First-principles data

At the r2SCAN level, the (100) surface of FeCo4Ni8 [C2/m] (11.6 Å film) shows a work function φ of 4.46 eV. At the HSE06+D3(BJ) level, a two-dimensional crystal of NbTe2 [P-6m2, #187] (1L) shows a work function φ of 5.19 eV. At the PBEsol level, a (10-10)-oriented film of Y3PTe2 (thickness t ≈ 11 Å (ordered-cell indices)) shows a work function φ of 3.37 eV. At the PBEsol level, Sm2OS2(010) surface [P21/c, #14] (thickness t = 3.5 Å) shows a work function φ of 5.04 eV. At the HSE06 level, IrCo2Ni(11-20) surface [P-6m2, #187] (thickness t = 6.5 Å) shows a work function φ of 4.33 eV. At the vdW-DF3-opt1 level, Zr4CoGa(101) surface [P4/mcc, #124] (thickness t = 4.1 Å) shows a work function φ of 3.78 eV. At the PBEsol level, the (001) surface of Zr3Au2Zn4 [C2/m] (14.0 Å film) shows a work function φ of 4.26 eV. According to rev-vdW-DF2, ZnAl(110) surface [P4/mmm, #123] (thickness t = 6.0 Å) has a work function φ of 4.45 eV.